First-principles data

formula, space group, case, method, remark, result
O segregant at the N-terminated Cu(111)/WC-type TaN(0001) coincidence interface, -, "interfacial solute density of one atom per 0.66 nm², 4:3 surface cells in coincidence at 30°, TaN side strained by -0.6% and -0.6%", r2SCAN, "not checked against measurements; an idealized interface, with no sites tried inside the TaN; the fracture surfaces are metastable; the host has moments that may be an artifact", free-surface segregation energy from an interstitial site in bulk Cu (negative if bound) (solute on the Cu fracture surface) -1.88 eV
periclase (MgO), -, "Pᵢ center, in the q = +3 charge state", HSE06, -, on-site force constant of P (softest direction) 39.2 eV/Å²; on-site force constant of P (intermediate direction) 39.2 eV/Å²; on-site force constant of P (stiffest direction) 51.6 eV/Å²
dissociation of SnCl₂Br₂ into SnCl₂Br and Br in the gas phase, -, -, B2GP-PLYP-D3(BJ)//ωB97X-D3(BJ), not checked against measurements, bond dissociation energy at 0 K 2.97 eV
rutile TiO2, -, "stress-free, space group I212121, the ideal rutile cell's axes a ≤ b", PBEsol, the same calculation in PBEsol on the r2SCAN+rVV10 structure missed its lab check; its symmetry isn't settled, optical permittivity along a 7.29; optical permittivity along b 7.29; optical permittivity along c 8.80
"the aqueous conversion of [Cu(H3SiO4)(H2O)5]⁺ (octahedral, doublet, ligand bound by 1 O, protonated at O ×3) to [Cu(H3SiO4)(H2O)3]⁺ (square planar, doublet, ligand bound by 1 O, protonated at O ×3)", -, "balanced by liquid water; ligand, in any protonation state: silicate", LC-ωPBE-D3(BJ)/SMD//B3LYP-D4 with no outer waters, not checked against measurements, standard Gibbs energy change at 25 °C -5.6 kJ/mol
aqueous cleavage of the Si-N bond of Si(NH2)2(OH)-NHSiH3 (a cluster model of silicon nitride) by acetic acid, -, "3 additional explicit H₂O, etchant at 1 mol L⁻¹, alternative pathway (associative) rather than the lowest found", ωB97M-V/SMD//B3LYP-D4, this method missed its lab check; ωB97M-V's Si-N barriers are far below those from measured etch rates, Gibbs energy barrier at 25 °C (largest rise from the reactants or any minimum reached first) 57.6 kJ/mol
2H-MoSe₂, No. 194, Br_Se center, r2SCAN+rVV10 with HSE06 band edges, a charge may not be stable; this method missed its lab check, transition level above valence band (0/-1) 1.32 eV; transition level below conduction band (0/-1) 0.07 eV
the aqueous cleavage of the Si-Si bond of SiH2(OH)-Si(GeH3)3 (a cluster model of SiGe) by HF2⁻, -, "3 further explicit waters, etchant at 1 mol/L, associative path", LC-ωPBE-D3(BJ)/SMD//B3LYP-D4, this method missed its lab check; the change with temperature is unreliable, "log10 of the Eyring rate per bond in s⁻¹ (80 °C, 1 mol/L of etchant) 1.5"
"Al-substituted rutile TiO₂ (16-f.u. supercell, 2 Al_Ti, 1 oxygen vacancy)", -, "one quasirandom arrangement, vanishing stress tensor, sp. gr. Cm", DD-PBE0 on r2SCAN+rVV10 geometries, not checked against measurements, calculated band gap 3.29 eV
"bare Si(100), with buckled dimers (p(2×2)) versus amorphous Si3N4 with 4.3 NH2 and 4.3 NH per nm²", -, "initial uptake of SiHCl3 with no inhibitor, partial pressure of the precursor: 10 Pa", transition-state theory on optB88-vdW//r2SCAN+rVV10 (no better than guessing on published processes), "r2SCAN+rVV10 missed its lab check on sticking probabilities; first steps on ideal surfaces, not a film's selectivity; one patch of a glass that a learned potential made; the slab has a lower form; this approach missed its lab check on selectivity", log10 of the uptake rate on bare Si over that on Si3N4 (400 °C) -0.2; log10 of the uptake rate on bare Si over that on Si3N4 (500 °C) -0.1; log10 of the uptake rate on bare Si over that on Si3N4 (600 °C) -0.2
polar Pca2₁ phase of ZrO₂ with 3.12 cat.% Mg and compensating vacancies on 1.56% of O sites, -, "one Zr₃₁MgO₆₃ quasi-random supercell as a single-domain (001) film, equibiaxial strain of +1%, Voigt axes set with 1 on the long axis and 3 on the polarization vector counted from the fluorite structure", PBEsol, not checked against measurements, piezoelectric constant e33 -1.71 C/m²; piezoelectric constant e31 -1.98 C/m²; piezoelectric constant e32 -1.84 C/m²; piezoelectric constant e15 -0.37 C/m²; piezoelectric constant e24 0.67 C/m²
antipolar o-Hf₀.₅Zr₀.₅O₂ (Pbca) with 6.25% of cation sites occupied by Al and 6.25% by Ta, -, "fully relaxed, single Hf₁₄Zr₁₄Al₂Ta₂O₆₄ SQS", LDA, not checked against measurements, energy relative to the polar Pca21 phase 0.4 meV per formula unit
"Si2Cl6 adsorbed on AlN(0001), with NH2 on three in four of the top Al atoms and NH3 on the rest", -, "coverage 1.00 per nm², intact", r2SCAN+rVV10, "the slab has an unscreened polarization field; at best metastable, as a reacted form is lower in r2SCAN+rVV10", deformation energy of the surface 0.00 eV; deformation energy of the adsorbate 0.07 eV; interaction energy of the deformed adsorbate and surface -0.59 eV; nonlocal dispersion term of the adsorption energy -0.42 eV
Co at the Σ9 (114)[1-10] symmetric tilt grain boundary in bcc W, -, "substituting for W 1.3 Å from the boundary plane, one solute atom per 0.85 nm²", r2SCAN, this method missed its lab check, segregation energy from a substitutional site in bulk W (negative if bound) -0.74 eV
gas-phase dissociative ionization e⁻ + AlH2(iBu) → AlH(iBu) + H⁺ + 2 e⁻, -, -, ωB97M-V//ωB97X-D3(BJ), not checked against measurements, thermochemical threshold energy at 0 K 17.11 eV
"cyclo[C(CH₂CH₃)(SiI₃)CHCHCHCH](ads) → cyclo[C(CH₂CH₃)(SiI₂)CHCHCHCH](ads) + I(ads) on the Ni-terminated (100) surface of δ-Ni₂Si, indexed with b < a < c", -, -, optB88-vdW//rev-vdW-DF2, the same calculation in rev-vdW-DF2 missed its lab check, activation barrier from the adsorbed reactant 0.34 eV; energy of the transition state relative to the gas-phase reactant -1.70 eV